Task: estimate the GGA-PBEsol result for CoNiSi2 (cobalt nickel silicide) (space group P2_1).
Answer: shortest distance between two atoms 2.300 Å

Task: estimate the LDA result for a (100) slab of Cu2Sb-type AlMnGe (7.7 Å thick film) (remark: doubtful: it includes the strain energy of another functional's geometry).
Answer: surface energy 1.9 J/m2

Q: What does r²SCAN give for a (001) slab of WCr2Si6 (tungsten chromium silicide) (space group C222) (19.2 Å thick film) (remark: doubtful: it includes the strain energy of another functional's geometry)?
A: The surface energy is 2.0 J/m2.

Q: What does GGA-PBE give for Ga2AsBi (space group R3m) (remark: doubtful: it includes the strain energy of another functional's geometry)?
A: The formation energy is -0.1 eV/atom.

Q: What does LDA give for a (110) slab of Ti-Co-Al compound TiCo2Al (space group P4/mmm) (4.1 Å thick film)?
A: The density of states within about 0.2 eV of the Fermi level is 0.854 states/eV per atom.

Q: What does GGA-PBEsol give for PtPd3Se4S4 (space group P-1)?
A: The volume is 21 Å³/atom.

Task: estimate the GGA-PBE result for a neutral antimony vacancy (VSb) in a sheet of AsSbSTe2 (+1.6% in-plane biaxial strain, 35-atom supercell, referenced to the pure elements).
Answer: formation energy 1.3 eV

Task: estimate the r²SCAN result for a (10-10) slab of HfZr2N3 (hafnium zirconium nitride) (space group P-3m1) (8.4 Å thick film).
Answer: work function 3.7 eV

Q: What does LDA give for a sheet of PbZn3Si2Cl18?
A: The mean electron effective mass is 1.33 m_e.

Q: What does revPBE give for the (010) surface of ZrPtSi2 (space group Pmc21) (13.8 Å film)?
A: The work function is 2.3 eV.

Task: estimate the r²SCAN result for a neutral lithium vacancy (VLi) in full-Heusler Pd2LiGe (relative to the pure elements, supercell of 32 atoms).
Answer: formation energy 1.2 eV

Task: estimate the GGA-PBE result for a (11-20) slab of Li2Na2TeSe (space group R3m) (7.1 Å thick film).
Answer: electron affinity 2.1 eV

Q: What does GGA-PBE give for the (11-20) surface of In2BAs3 (space group P3m1) (8.1 Å film)?
A: The electron affinity is 4.1 eV.

Task: estimate the GGA-PBEsol result for a (11-20) slab of Ga3P2As (space group P3m1) (7.8 Å thick film).
Answer: theoretical band gap 1.0 eV

Task: estimate the r²SCAN result for the (110) surface of NbPt2Al3 (space group Pmc21) (7.4 Å film).
Answer: work function 4.6 eV

Task: estimate the r²SCAN result for a (001) slab of CoNiSi4 (cobalt nickel silicide) (space group C2/m) (12.9 Å thick film).
Answer: work function 5.1 eV

Task: estimate the rev-vdW-DF2 result for Ge2SSe (space group Pm).
Answer: volume 22 Å³/atom

Q: What does PET-OMat-S (machine-learned potential) give for BiNi4As3P4 (space group P1)?
A: The bulk modulus is 114 GPa.

Task: estimate the PBE+U result for MnHg2S3 (space group I-4m2).
Answer: largest spin moment on one atom 4.430 μB

Task: estimate the GGA-PBEsol result for Al substituting for Cd in CdS (space group I4/mmm) (under +3% of biaxial strain in the (001) plane, 1 in 16).
Answer: substitution energy -1.0 eV

Task: estimate the r²SCAN result for MAX-phase Ti2CGe.
Answer: density of states within about 0.4 eV of the Fermi level 0.400 states/eV per atom

Q: What does optB88-vdW give for a neutral sulfur vacancy (VS) in lautite (CuAsS) (relative to the pure elements, supercell of 24 atoms) (remark: doubtful: it includes the strain energy of another functional's geometry)?
A: The formation energy is 2.2 eV.

Task: estimate the LDA result for Mn substituting for Sn in Ge3Sn (space group P-3m1) (1 in 8) (remark: doubtful: the moment doesn't fit the electron count, so bands are partly filled on this k-mesh).
Answer: net spin moment of the cell 4.068 μB and largest spin moment on one atom 3.979 μB

Task: estimate the GGA-PBEsol result for the (001) surface of CaSeO4 (space group I41/a) (8.7 Å film).
Answer: theoretical smallest direct gap 3.556 eV

Task: estimate the r²SCAN result for TiNbO4 (titanium niobium oxide) (space group Cmmm).
Answer: density of states within about 0.2 eV of the Fermi level 0.562 states/eV per atom

Task: estimate the GGA-PBEsol result for aluminum replacing silicon (AlSi) (site 5 of 5) in Co3Ni2Si10 (cobalt nickel silicide) (space group C2/m) (substitution level 1/30).
Answer: lattice constant a 6.540 Å, lattice constant b 3.772 Å, lattice constant c 15.57 Å, mean distance from the doped site to its 4 nearest neighbours 2.373 Å and change in volume per atom 0.506 %

Q: What does GGA-PBEsol give for the (11-20) surface of Ca2Cl3Br (space group P-6m2) (9.4 Å film)?
A: The mean distance to the nearest neighbour is 2.646 Å, the distance between the film's outermost nuclei is 8.711 Å and the shortest distance between two atoms is 2.551 Å.

Q: What does LDA give for a (010) slab of Hf-Ta compound HfTa3 (space group Cmmm) (9.5 Å thick film)?
A: The work function is 4.6 eV.

Task: estimate the HSE result for YAl5N6 (space group P3m1).
Answer: theoretical widest gap near the Fermi level 3.674 eV and theoretical gap between filled and empty levels 3.674 eV

Task: estimate the GGA-PBE result for YLuO3 (space group R3c).
Answer: static dielectric constant 16

Q: What does LDA give for the (10-10) surface of PdNi (space group P-3m1) (9.2 Å film)?
A: The net magnetic moment is 0.5 μB/atom.

Task: estimate the GGA-PBEsol result for a (010) slab of MgZn3O4 (magnesium zinc oxide) (space group Amm2) (7.8 Å thick film) (remark: doubtful: the cell's symmetry or starting geometry may have kept it from a lower structure).
Answer: surface energy 2.8 J/m2